Simulation summary

When cubic monocalcium aluminate (space group Fd-3m) is calculated with MS0, the electron effective mass m* is 0.37 m0. We ran LDA on orthorhombic BeSnPAs (space group I2_12_12_1) and found that its electron effective mass m* is 0.30 m0. We ran mBJ on monoclinic BaHfAs2O8 (space group C2/m) and found that its electron effective mass m* is 0.94 m0. We ran TM on SrGeF6 (space group Fm-3m) and found that its electron effective mass m* is 0.65 m0. We ran r²SCAN+D3(BJ)-ATM on rhombohedral B7NAs6 (space group R3) and found that its electron effective mass m* is 0.30 m0. When rhombohedral Ba3In4O9 (space group R-3) is calculated with r²SCAN, the electron effective mass m* is 0.27 m0. When orthorhombic YBiOS2 (space group Ima2) is calculated with LDA, the electron effective mass m* is 0.20 m0. We ran mBJ on monoclinic CaPbCdO2Cl2 (space group Cm) (remark: doubtful) and found that its electron effective mass m* is 1.04 m0.